First-principles data

* NiPS (space group Pca21), (100) surface, 10.9 Å film: HSE12s electronic density of states near the Fermi level (within about 0.2 eV) 0.167 states/eV per atom
* hexagonal Pt3In (space group P6_3/mmc): r²SCAN electronic density of states near the Fermi level (within about 0.2 eV) 0.820 states/eV per atom